With VASP (PBEsol, Makov-Payne), we obtain for threefold vacancy beside Sc in HfO2 at Δμ(O) = −2 eV (remark: Fermi level 2 eV below the conduction edge) an E_form of 2.07 eV.